Crystal  Symmetry  Case  Theory  DOS near EF (about ±0.2 eV) [states/eV per atom]
BaSr2Ca4  P3m1  (11-20) surface, 6.0 Å film  DFT (PBEsol)  1.593
Y2CaTe3  P-3m1  (11-20)-oriented surface, 8.7 Å thick  DFT (PBEsol)  0.586